[HSE06] NO on Se's site in free-standing monolayer 2H-WSe2 (remark: a lower bound, as the guest's own compounds aren't counted; not checked against measurements): formation energy of the neutral defect under W-rich conditions, with N from N2 gas and O from O2 gas = 0.56 eV, formation energy of the neutral defect under Se-rich conditions, with N from N2 gas and O from O2 gas = 1.54 eV